Calculations on AuInO2 (P63/mmc) with MACE-MPA-0 (machine-learned potential) yield a ΔE_f of -1.1 eV atom⁻¹.
Calculations on orthorhombic BiVN2F2 (Cmmm) (+4.5% shear strain between [001] and [100]) with DFT-PBE yield a net spin moment of 0.2 μB/atom.
Calculations on hexagonal AlB7N8 (P-6m2) with PBE+D3(BJ) yield a ΔE_f of -1.1 eV atom⁻¹.
With PBE0@PBE, we obtain for orthorhombic tridymite (SiO2) (C2221) a calculated E_gap of 8.1 eV. As measured, SiO2 (quartz, P3121) has a band gap of 9.0 eV (approximate).